1. gaseous TaCl(NMe2), name: chloro(dimethylamido)tantalum: ωB97M-V without VV10//ωB97X-D3(BJ) (remark: a ground state's spin is unsure; spin-contaminated) molecular dipole moment 4.06 D
2. WC (P-6m2), WC-type structure, in shear on (0001) along [1-100], other stresses relaxed: r²SCAN relative volume change at 15.6% shear strain 1.8 %, relative volume change at 17.5% shear strain 2.3 %, relative volume change at 21% shear strain 3.3 %
3. O vacancy occupied by a single H atom in amorphous In-Ga-Zn-O (In:Ga:Zn = 4:1:1): HSE (remark: a learned potential made the glass; not checked against measurements; leaves out levels buried in the valence band; some of its traps are shallow in r2SCAN, and may ionise in a larger cell) σ of the occupied KS defect level over sites, charge -1 0.35 eV
4. gaseous SnH2I, name: dihydridoiodotin: PBE0-D3(BJ)//ωB97X-D3(BJ) (remark: not checked against measurements; probably a little low, as the bonds to iodine come out too short) EA_v 1.87 eV, vertical photodetachment energy of the anion 2.96 eV
5. gaseous SnCp, name: (cyclopentadienyl)tin: ωB97X-D3(BJ) length of the shortest bond between central Sn and ligand C 2.383 Å, center-to-ligand d<sub>max</sub>(Sn–C) 2.991 Å
6. an adlayer of C2H5 on Co(0001), 0.85 nm² cell: optB88-vdW//rev-vdW-DF2 (remark: not checked against measurements; a forced packing, past saturation) ΔE<sub>f</sub> per adsorbate at 10.6 nm^-2 vs. CH<sub>4</sub>(g) and H<sub>2</sub>(g), mean 2.24 eV
7. amorphous indium gallium oxide with an atomic In:Ga ratio of 3:1, O atom (of a hydroxyl; neighbours Ga at 1.92 Å (which has 3 O), In at 2.32 Å (6 O), In at 2.34 Å (6 O); H at 0.970 Å; 0.97 Å from the defect) at an O vacancy holding two H (charge +2; as one H on metal and a hydroxyl; the missing O was bonded to 2 In and 2 Ga; nearest metals Ga at 2.0 Å, In at 2.2 Å, Ga at 2.2 Å, In at 2.7 Å and Ga at 3.4 Å): r²SCAN (remark: not checked against measurements; a learned potential made the glass; without the cell's charged background, about 0.2 eV higher per unit of positive charge; with the core hole its sign may differ) initial-state O 1s core-level shift (CLS) from the mean O binding energy in the defect-free film 1.53 eV, change in the atom's initial-state O 1s binding energy on introducing the defect 2.10 eV
8. GaH<sub>2</sub>I → GaHI + H (gas phase): CCSD(T)//ωB97X-D3(BJ) (remark: not checked against measurements) BDE at 0 K 3.28 eV
9. amorphous In-Zn oxide (In:Zn = 5:1), In atom (bonded to 5 O and 1 H; to 5 O without the defect; 2.06 Å from the defect) at an O vacancy holding two H (charge 0; as two H on metals; the missing O was bonded to 3 In; nearest metals In at 2.0 Å, In at 2.1 Å, In at 2.3 Å, In at 2.8 Å and In at 3.3 Å): r²SCAN (remark: such values missed their lab check, which had only other elements; a learned potential made the glass) ¹¹⁵In NMR quadrupolar coupling parameter C_Q 66 MHz, EFG tensor asymmetry 0.22
10. 2H-MoTe2 (P63/mmc), Nb on Mo's site: r2SCAN+rVV10 with HSE06 band edges (remark: this method missed its lab check) highest stable charge state 0.00 e, minimum stable charge q<sub>min</sub> -1 e
11. cubic carbon (Fd-3m), substitutional Mo impurity (MoC), M<sub>tot</sub> = 1 μ_B at q = +1, M<sub>tot</sub> = 2 μ_B at q = 0: r²SCAN ΔQ (+1/0) 0.44 amu^½ Å, ΔR<sub>max</sub> between charge states +1 and 0 0.04 Å
12. ZnInGaO4 (R3m), Gd on Zn's site, in the growth that favours it most, with chemical potentials relative to the elements of -4.96 eV for Gd and -0.21 eV for Zn: r2SCAN with HSE06 band edges + a hydrogenic model with r2SCAN's band mass (remark: the guest's 4f shell is frozen; not checked against measurements) formation energy in the 0 charge state with the Fermi level at the valence band maximum 1.17 eV
13. adsorbate-free (111) surface of CoSi<sub>2</sub> with Si/Co/Si as its top three atomic layers, surface Si atom (bonded to 3 Co and Si, and to C of the adsorbate; level with the adsorbate-free surface's top heavy atom) beside intact adsorbed HCHO, adsorption density 0.91 nm⁻²: PBEsol ΔSCF on r2SCAN+rVV10 geometries (remark: its lab check passed, but had no case like this) Si 2p3/2 core-level binding energy relative to E<sub>F</sub> (calibrated against one experimental peak) 99.19 eV, Si 2p3/2 binding energy shift relative to the substrate peak -0.38 eV
14. clean Ru(0001) vs. methylated amorphous SiO<sub>2</sub> as a proxy for SiOCH, with Si-CH<sub>3</sub> and OH densities of 2.8 and 1.4 nm⁻², initial uptake of bis(acetylacetonato)dicarbonylruthenium after the inhibitor aniline (100 Pa; a layer with a one-molecule gap in each cell wherever it stays), p<sub>precursor</sub> = 10 Pa: transition-state theory on r2SCAN+rVV10 (no better than guessing on published processes) (remark: this method missed its lab check on sticking probabilities; first steps on ideal surfaces, not a film's selectivity; one patch of a glass that a learned potential made; the slab may have a lower form; this approach missed its lab check on selectivity; uptake on Ru(0001) may be too high; uptake on SiOCH is rough) log10 of the uptake rate ratio of Ru(0001) to SiOCH at 250 °C 10.6, log10 of the uptake rate ratio of Ru(0001) to SiOCH at 350 °C 10.0
15. the reaction Ti(CH3C(CH2)CH3)(CH3)Cl2* → Ti(CH3)Cl2* + CH3C(CH2)CH3* on Al-terminated γ-TiAl(110): RPBE//rev-vdW-DF2 (remark: this method puts whole depositions too far uphill; may include the slab's own magnetism) energy of reaction with all species adsorbed separately -0.53 eV
16. bare Mo(110) slab, reaction [C8H17S]* + MoCl5 → Cl* + [C8H17S]MoCl4* at a full inhibitor layer of 1-octanethiol (bound by OctSH → C8H17S* + ½ H2; 5.9 per nm²), cell footprint 1.54 nm²: optB88-vdW//r2SCAN+rVV10 (remark: not checked against measurements; the top may be a constrained point on the way into the layer) TS energy relative to separated reactants 2.09 eV
17. the reaction CH3CH2CH2CH2* → CH3CH2CH2CH* + H* on Si-terminated C54-TiSi2(111): rev-vdW-DF2 (remark: this method missed its lab check) activation barrier relative to the adsorbed reactant 0.89 eV
18. dissociation of adsorbed WBr5 into adsorbed WBr4 and Br on W(110): harmonic transition-state theory on optB88-vdW//rev-vdW-DF2 (remark: the same calculation in rev-vdW-DF2 missed its lab check on barriers; it probably has a faster way to split; further bonds break past the saddle) base-10 logarithm of the forward reaction rate constant in s⁻¹ at 200 °C 12.0, base-10 logarithm of the forward reaction rate constant in s⁻¹ at 300 °C 12.0, base-10 logarithm of the forward reaction rate constant in s⁻¹ at 400 °C 12.1, log10 k<sub>b</sub> (s⁻¹ per site, unit coverages) at 300 °C 2.2, log10 of the reaction probability per gas-surface collision at 300 °C 0.0
19. α-quartz SiO2 (P3221), P on Si's site next to a vacancy of O, net spin 0 μB at charge +1 and 1 μB at charge 0, in a metastable form at charge 0: HISS (remark: such values missed their lab check) vertical emission energy for radiative capture of an electron by the defect in charge state +1 0.13 eV, vertical optical ionization energy, electron to the conduction band, initial charge state 0 4.86 eV, vertical luminescence energy for valence-band hole capture, initial defect charge 0 4.11 eV, vertical absorption energy for exciting a valence band electron to the defect at charge +1 8.84 eV
20. amorphous TiO2 with 4.1 OH per nm², reaction MoCl5 → MoCl4* + Cl* at a full inhibitor layer of aniline (bound by aniline + OH* → C6H6N* + H2O; 2.7 per nm²), less one molecule per cell,, 1.46 nm² cell: r2SCAN+rVV10 (remark: one patch of a glass that a learned potential made) interatomic distance between the reacting molybdenum and oxygen atoms at the transition state 2.54 Å, interatomic distance between the reacting chlorine and titanium atoms at the transition state 2.55 Å, interatomic distance between the reacting molybdenum and chlorine atoms at the transition state 2.48 Å, interatomic distance between the reacting oxygen and titanium atoms at the transition state 1.82 Å
21. rearranged form of bare β-Si3N4(0001), after replacing 2 N by 3 O at 1.3 places per nm², reaction 2 N(surface) + 3 H2O(g) → 3 O(surface) + 2 NH3(g), simulation cell with a 1.50 nm² cross-section parallel to the surface: HSE06//r2SCAN+rVV10 (remark: not checked against measurements; a rebuilt layer, which a real surface needn't reach; its edge-sharing tetrahedra may be unusually reactive) cumulative average reaction energy up to this coverage, starting from zero -4.98 eV, coverage-averaged reaction energy, 0.7 nm⁻² → this coverage -5.45 eV
22. non-crystalline In–Ga–Zn oxide with [In]:[Ga]:[Zn] = 2:2:1, O atom (bonded to 4 In at 2.11 to 2.28 Å), defect-free, melt-quenched sample 7: r2SCAN with semicore states (remark: such values missed their lab check; a learned potential made the glass; the sign means little, as η is near 1) oxygen-17 quadrupolar coupling C_Q 2.01 MHz
23. Si-Ge bond oxidation by H<sub>2</sub>O<sub>2</sub>(aq) (SiGe under native oxide, cluster model Si(OSiH<sub>3</sub>)<sub>3</sub>-GeH<sub>3</sub>), 3 further explicit waters, etchant at 1 mol/L, a second alternative to the lowest path found, one-step oxidation: LC-ωPBE-D3(BJ)/SMD//B3LYP-D4 (remark: this method missed its lab check; ωB97M-V's barriers for Ge and SiGe are far above those from measured etch rates) Δ‡G at 25 °C (greatest increase from the reactants or any preceding local minimum) 139.3 kJ/mol
24. gas-phase dissociative electron attachment e⁻ + BMe2(NMe2) → BMe2 + NMe2⁻: PBE0-D3(BJ)//ωB97X-D3(BJ) (remark: not checked against measurements) thermodynamic energy threshold E<sub>thr</sub> at 0 K 4.68 eV
25. the gas-phase reaction GaCl3(CO) → GaCl3 + CO: a collision-limit estimate on ωB97M(2)//PBE0-D3(BJ) (remark: not checked against measurements; at the collision or kT/h limit) log10 of an upper bound on the high-pressure rate constant in s⁻¹ at 200 °C 13.0
26. amorphous SiBCN (hydrogen content 8 at.%, cell composition Si<sub>28</sub>B<sub>24</sub>N<sub>54</sub>C<sub>8</sub>H<sub>10</sub>), reaction B-N + HF → B-F + H-N of one molecule with one B-N bond, representative scissile bond of 1.43 Å, attacked B center 3-fold coordinated by N, departing N 3-fold by B, angled 111° and 123° from that bond: r2SCAN+rVV10 (remark: this method missed its lab check on reaction energies; the glass is a bond-switching model; this glass's gap and easiest reactions may be those of defects; the attacked bond doesn't fully break) reaction energy relative to the gas-phase molecule and the pristine glass (negative = exothermic) -0.15 eV
27. cubic elemental silicon (Fd-3m), cleavage fracture on a (111) plane decorated with Al_Si substitutional defects, aluminum sheet concentration 1.95/nm², equivalent to 1 in every 4 primitive planar cells, neutral supercell, split at an interlayer distance of 2.36 Å: r²SCAN (remark: on a k-mesh that may miss the band edges) calculated band-gap energy at an unrelaxed cleavage opening of 2.2 Å 0.00 eV
28. NiSi (Pnma), MnP-type structure, axes b < a < c, in compression along [001], other stresses relaxed: r²SCAN shortest Si–Si bond length at peak stress among bonds present in the unstrained crystal 2.73 Å, longest Si–Si bond length at peak stress (bonds as defined in the unstrained crystal) 2.73 Å, shortest Ni–Si bond length at peak stress among bonds present in the unstrained crystal 2.27 Å, largest separation of initially neighbouring nickel and silicon atoms at the highest stress reached 2.42 Å, shortest Ni–Ni bond length at peak stress among bonds present in the unstrained crystal 2.58 Å, longest Ni–Ni bond length at peak stress (bonds as defined in the unstrained crystal) 2.64 Å
29. orthorhombic In<sub>2</sub>Au<sub>2</sub>Sr (Pnma), structure optimized with r2SCAN, axes chosen so that c > a > b: HSE06 + Boltzmann transport with a constant mean free path (remark: the same calculation in r2SCAN missed its lab check) normal Hall coefficient at 295 K (low field along a, negative for n-type conduction) 0.282 ×10⁻¹⁰ m³/C, ordinary Hall coefficient for B ∥ b and ω<sub>cτ</sub> ≪ 1 at 295 K (R<sub>H</sub> < 0 for electrons) -1.72 ×10⁻¹⁰ m³/C, low-field ordinary Hall coefficient R<sub>H</sub> at 295 K for B ∥ c 1.26 ×10⁻¹⁰ m³/C, ordinary ⟨R<sub>H</sub>⟩ (295 K, B → 0, orientation average) -0.061 ×10⁻¹⁰ m³/C
30. V_O defect in amorphous In-Ga-Zn oxide, In/Ga/Zn = 1/1/2, S3 (162-atom structural model): r²SCAN (remark: a learned potential made the glass; not checked against measurements) ⟨E⟩ over all locally relaxed O sites minus E of the most stable configuration found, charge state +2 1.69 eV, site-to-site standard deviation of the energy across all O sites, charge state +2, local relaxation only 0.65 eV
31. tetragonal (P42/nmc) HfO2 with Ca on 3.12% of the cation sites and compensating vacancies on 1.56% of the O sites, clamped to the polar phase's (111) plane at -3% biaxial strain, in its own lowest orientation, one quasi-random Hf31CaO63 cell: HSE06 on r2SCAN+rVV10 geometries (remark: the same calculation in r2SCAN+rVV10 missed its lab check; the tetragonal cell is distorted, and is tetragonal only on average) ΔE relative to the polar Pca2_1 film -53.5 meV per formula unit
32. unsupported (11-20) slab of corundum-type α-Al<sub>2</sub>O<sub>3</sub> (space group R-3c) containing 4 cation layers, clean slab, indexed to a 4.8 × 4.8 × 13.0 Å bulk cell: LDA on r2SCAN+rVV10 geometries (remark: not checked against measurements) E<sub>surf</sub> (mean of both faces) 2.40 J m⁻², energy relative to the bulk α (corundum, R-3c) phase 665.6 meV per cation, absolute electrostatic potential energy difference between the vacuum regions on either side of the slab 0.00 eV